Simulation summary

According to r2SCAN+D3(BJ), a sheet of LuHCl (R-3m) (3 layers) has a vertical distance between the top and bottom atoms of 23.84 Å.

According to hybrid DFT (HSE06), a neutral missing S atom in a sheet of HfS$_2$Se$_4$Sn$_2$ (simulation box of 27 atoms) has a vertical distance between the top and bottom atoms of 3.506 Å, an average outward breathing displacement of the defect's nearest neighbours of 0.164 Å and a largest displacement magnitude among host-lattice atoms of 0.583 Å.

At the DFT (r2SCAN) level, a neutral missing Te atom in a sheet of Mo$_2$NbSe$_4$Te$_2$ (simulation box of 27 atoms) shows a vertical distance between the top and bottom atoms of 3.980 Å, an average outward breathing displacement of the defect's nearest neighbours of -0.102 Å and a largest displacement magnitude among host-lattice atoms of 0.226 Å.

According to hybrid DFT (HSE06), a neutral Pd vacancy in a sheet of PdCl2 (36-atom cell) has a vertical distance between the top and bottom atoms of 3.361 Å, an average outward breathing displacement of the defect's nearest neighbours of 0.220 Å and a largest displacement magnitude among host-lattice atoms of 1.109 Å.

At the DFT (r2SCAN) level, a Sb atom occupying a W lattice site (next to 4 S and 2 Se) in a sheet of SSeW (25% Sb doping) shows a vertical distance between the top and bottom atoms of 3.296 Å, an average distance from the impurity site to the 6 nearest atoms of 2.638 Å and a change in the in-plane area per atom of 12.06 %.

At the r2SCAN+D3(BJ) level, a sheet of ZrSeHI (R3m) (1 layer) shows a vertical distance between the top and bottom atoms of 3.820 Å and a cell length a of 3.692 Å.

According to DFT (r2SCAN), a neutral missing Se atom (site 2 of 2) in a sheet of S$_2$Se$_4$Zr$_3$ (simulation box of 27 atoms) has a vertical distance between the top and bottom atoms of 3.354 Å, an average outward breathing displacement of the defect's nearest neighbours of 0.325 Å and a largest displacement magnitude among host-lattice atoms of 0.330 Å.

According to DFT (r2SCAN), a neutral missing Mo atom (site 1 of 2) in a sheet of MoReS$_4$ (simulation box of 36 atoms) has a vertical distance between the top and bottom atoms of 3.123 Å, an average outward breathing displacement of the defect's nearest neighbours of 0.056 Å and a largest displacement magnitude among host-lattice atoms of 0.340 Å.

At the DFT-PBEsol level, a neutral missing Se atom (next to 1 In and 2 Sb) in a sheet of InSbSe$_3$ (simulation box of 20 atoms) shows a vertical distance between the top and bottom atoms of 6.893 Å, an average outward breathing displacement of the defect's nearest neighbours of 0.013 Å and a largest displacement magnitude among host-lattice atoms of 0.455 Å.

At the DFT (r2SCAN) level, a P atom occupying an O lattice site in a sheet of HIOPb (25% P doping) shows a vertical distance between the top and bottom atoms of 4.504 Å, an average distance from the impurity site to its closest neighbour of 1.413 Å and a change in the in-plane area per atom of 6.089 %.

At the hybrid DFT (HSE06) level, a neutral missing Se atom (next to 1 Pd and 2 Pt) in a sheet of PdPt$_3$Se$_8$ (simulation box of 48 atoms) shows a vertical distance between the top and bottom atoms of 2.687 Å, an average outward breathing displacement of the defect's nearest neighbours of -0.012 Å and a largest displacement magnitude among host-lattice atoms of 0.075 Å.

According to DFT (r2SCAN), a P atom occupying a Se lattice site (site 4 of 4) in a sheet of Se$_8$TaZr$_3$ (6.25% P doping) has a vertical distance between the top and bottom atoms of 3.227 Å, an average distance from the impurity site to the 3 nearest atoms of 2.522 Å and a change in the in-plane area per atom of 0.856 %.

At the hybrid DFT (HSE06) level, a Ga atom occupying an In lattice site (site 1 of 4) in a sheet of ordered InSe$_{0.75}$S$_{0.25}$ (6.25% Ga doping) shows a vertical distance between the top and bottom atoms of 5.381 Å, an average distance from the impurity site to the 4 nearest atoms of 2.491 Å and a change in the in-plane area per atom of -0.851 %.

According to DFT (r2SCAN), a Cl atom occupying a S lattice site (next to 2 Hf and 1 Zr) in a sheet of HfS$_6$TiZr (8.33% Cl doping) has a vertical distance between the top and bottom atoms of 2.963 Å, an average distance from the impurity site to the 3 nearest atoms of 2.709 Å and a change in the in-plane area per atom of -0.119 %.

At the DFT-PBEsol level, a (111)-oriented slab of In$_3$Yb (around 8 angstroms thick, outermost indium swapped out for gallium) (remark: doubtful) shows a vertical distance between the top and bottom atoms of 5.330 Å and a first-neighbor distance from a substitutional site to the film's host atoms of 2.955 Å.

According to DFT (r2SCAN), a neutral Cu-on-Sn antisite in a sheet of Cu2SnBr6 (36-atom cell) has a vertical distance between the top and bottom atoms of 3.213 Å, an average outward breathing displacement of the defect's nearest neighbours of -0.121 Å and a largest displacement magnitude among host-lattice atoms of 0.193 Å.